DFT results

According to DFT (r2SCAN), cleavage along a (100) plane doped with Ge at Si sites in silicon (Fd-3m) (1.69 Ge atoms/nm² (1 per 4 primitive surface cells), charge-neutral supercell, cleaved between atomic layers 1.36 Å apart) has an energy per unit area to pull the two half-crystals rigidly apart by 2.2 Å of 4.269 J m-2 and an energy per unit area to pull the two halves far apart without relaxation of 4.717 J m-2.
At the DFT-PBEsol level, cleavage through a sheet of interstitial H in the (0001) plane of Co (P63/mmc) (9.56 H per nm² or 1 per 2 primitive cells of the plane, neutral cell, cut between atomic planes 1.98 Å apart) shows an energy per unit area to pull the two half-crystals rigidly apart by 0.25 Å of 0.405 J m-2, an energy per unit area to pull the two half-crystals rigidly apart by 0.45 Å of 1.023 J m-2, an energy per unit area to pull the two half-crystals rigidly apart by 0.5 Å of 1.188 J m-2, an energy per unit area to pull the two half-crystals rigidly apart by 0.65 Å of 1.676 J m-2, an energy per unit area to pull the two half-crystals rigidly apart by 0.9 Å of 2.411 J m-2 and an energy per unit area to pull the two half-crystals rigidly apart by 1.4 Å of 3.405 J m-2.
At the DFT (r2SCAN) level, (10-11) cleavage of silicon carbide (P6_3mc) (Si/C-terminated surface pair of 4H, formed by parting adjacent atomic layers originally 0.48 Å apart) shows an energy per unit area to pull the two half-crystals rigidly apart by 0.15 Å of 0.286 J m-2, an energy per unit area to pull the two half-crystals rigidly apart by 0.3 Å of 0.964 J m-2, an energy per unit area to pull the two half-crystals rigidly apart by 0.45 Å of 1.844 J m-2, an energy per unit area to pull the two half-crystals rigidly apart by 0.6 Å of 2.807 J m-2, an energy per unit area to pull the two half-crystals rigidly apart by 0.8 Å of 4.092 J m-2 and an energy per unit area to pull the two half-crystals rigidly apart by 1.05 Å of 5.532 J m-2.
At the DFT-PBEsol level, cleavage along a (110) plane doped with Cu at Fe sites in iron (Im-3m) (4.55 Cu atoms/nm² (1 per 4 primitive surface cells), charge-neutral supercell, cleaved between atomic layers 1.97 Å apart) shows an energy per unit area to pull the two half-crystals rigidly apart by 0.25 Å of 0.426 J m-2, an energy per unit area to pull the two half-crystals rigidly apart by 0.45 Å of 1.093 J m-2, an energy per unit area to pull the two half-crystals rigidly apart by 0.55 Å of 1.459 J m-2, an energy per unit area to pull the two half-crystals rigidly apart by 0.65 Å of 1.824 J m-2, an energy per unit area to pull the two half-crystals rigidly apart by 0.9 Å of 2.678 J m-2 and an energy per unit area to pull the two half-crystals rigidly apart by 1.4 Å of 3.939 J m-2.
At the DFT (r2SCAN) level, (10-10) cleavage of tantalum mononitride (P-6m2) (WC-type, cleaved between atomic layers 1.70 Å apart to give N- and Ta-terminated surfaces) shows an energy per unit area to pull the two half-crystals rigidly apart by 0.15 Å of 0.294 J m-2, an energy per unit area to pull the two half-crystals rigidly apart by 0.3 Å of 0.992 J m-2, an energy per unit area to pull the two half-crystals rigidly apart by 0.45 Å of 1.884 J m-2, an energy per unit area to pull the two half-crystals rigidly apart by 0.51 Å of 2.260 J m-2, an energy per unit area to pull the two half-crystals rigidly apart by 0.6 Å of 2.822 J m-2 and an energy per unit area to pull the two half-crystals rigidly apart by 0.8 Å of 4.004 J m-2.
At the DFT (r2SCAN) level, (110) cleavage of ruthenium aluminide (Pm-3m) (both surfaces Ru–Al terminated, initial interplanar distance 2.11 Å at the cleavage plane) (remark: r2SCAN probably overstates the clean faces' magnetism) shows an energy per unit area to pull the two half-crystals rigidly apart by 1.05 Å of 2.930 J m-2, an energy per unit area to pull the two half-crystals rigidly apart by 1.4 Å of 3.663 J m-2, an energy per unit area to pull the two half-crystals rigidly apart by 1.9 Å of 4.289 J m-2, an energy per unit area to pull the two half-crystals rigidly apart by 2.6 Å of 4.686 J m-2, an energy per unit area to pull the two half-crystals rigidly apart by 3.6 Å of 4.852 J m-2 and an energy per unit area to pull the two halves far apart without relaxation of 4.893 J m-2.
According to DFT (r2SCAN), cleavage through a sheet of interstitial H in the (111) plane of Cu (Fm-3m) (9.04 H per nm² or 1 per 2 primitive cells of the plane, neutral cell, cut between atomic planes 2.06 Å apart) has an energy per unit area to pull the two halves far apart without relaxation of 2.282 J m-2.
According to DFT (r2SCAN), (310) cleavage of aluminum (Fm-3m) (cut across the 0.63 Å interlayer gap) has an energy per unit area to pull the two half-crystals rigidly apart by 0.15 Å of 0.064 J m-2, an energy per unit area to pull the two half-crystals rigidly apart by 0.3 Å of 0.217 J m-2, an energy per unit area to pull the two half-crystals rigidly apart by 0.45 Å of 0.420 J m-2, an energy per unit area to pull the two half-crystals rigidly apart by 0.6 Å of 0.644 J m-2, an energy per unit area to pull the two half-crystals rigidly apart by 0.8 Å of 0.938 J m-2 and an energy per unit area to pull the two half-crystals rigidly apart by 1.05 Å of 1.253 J m-2.
At the DFT (r2SCAN) level, cleavage along a (0001) plane doped with Al at Ru sites in ruthenium metal (P6_3/mmc) (3.95 Al atoms/nm² (1 per 4 primitive surface cells), charge-neutral supercell, cleaved between atomic layers 2.13 Å apart) shows an energy per unit area to pull the two half-crystals rigidly apart by 2.2 Å of 4.876 J m-2 and an energy per unit area to pull the two halves far apart without relaxation of 5.325 J m-2.